Calculated properties

Within DFT (LDA), a neutral As vacancy in CaCo2As2 (space group I4/mmm) (25-atom cell, from the pure elements) (remark: doubtful: it includes the strain energy of another functional's geometry) is found to have a defect formation enthalpy ΔHf of 3.75 eV.
BiSbSnZn (space group R3m) was studied in DFT-PBEsol, where its V/N equals 32.5 Å^3/atom.